Simulation summary

Q: What does r2SCAN meta-GGA give for Cu24NiSn4W3S32 (space group I-42m)?
A: The shear modulus is 26 GPa and the Young's modulus is 71 GPa.

Q: What does r2SCAN+rVV10 give for Ag(NO3)2 (space group C2/c)?
A: The shear modulus is 7 GPa and the Young's modulus is 19 GPa.

Task: estimate the r2SCAN+rVV10 result for MgHg2Te2S (space group #36).
Answer: shear modulus 14 GPa and Young's modulus 38 GPa

Q: What does r2SCAN meta-GGA give for LaIr2Ge2 (space group #129)?
A: The shear modulus is 58 GPa and the Young's modulus is 154 GPa.

Q: What does r2SCAN meta-GGA give for Sr6MgHf(BO3)6 (space group #148)?
A: The shear modulus is 46 GPa and the Young's modulus is 117 GPa.

Q: What does r2SCAN meta-GGA give for TiCoSi (space group #189)?
A: The shear modulus is 100 GPa and the Young's modulus is 253 GPa.

Task: estimate the r2SCAN+U result for TmV3O9 (space group #15).
Answer: shear modulus 19 GPa and Young's modulus 47 GPa

Q: What does r2SCAN meta-GGA give for B2 ScMg (space group #221)?
A: The shear modulus is 32 GPa and the Young's modulus is 79 GPa.

Task: estimate the r2SCAN meta-GGA result for Y3Zn3Al2 (space group #63).
Answer: shear modulus 42 GPa and Young's modulus 105 GPa

Q: What does r2SCAN meta-GGA give for SrCaTi2O6 (space group #26)?
A: The shear modulus is 92 GPa and the Young's modulus is 230 GPa.

Q: What does r2SCAN+rVV10 give for MnGe2Se4 (space group C2/m)?
A: The shear modulus is 17 GPa and the Young's modulus is 42 GPa.

Q: What does r2SCAN+rVV10 give for Ru5Rh7 (space group #38)?
A: The shear modulus is 140 GPa and the Young's modulus is 366 GPa.

Task: estimate the r2SCAN+rVV10 result for MnRhAl2 (space group #123).
Answer: shear modulus 98 GPa and Young's modulus 236 GPa

Task: estimate the r2SCAN meta-GGA result for SrMnSbF (space group #129).
Answer: shear modulus 29 GPa and Young's modulus 72 GPa

Task: estimate the r2SCAN+rVV10 result for CaPb15Se16 (space group #229).
Answer: shear modulus 30 GPa and Young's modulus 77 GPa

Task: estimate the r2SCAN+U result for TiW7Si16O48 (space group C2).
Answer: shear modulus 36 GPa and Young's modulus 96 GPa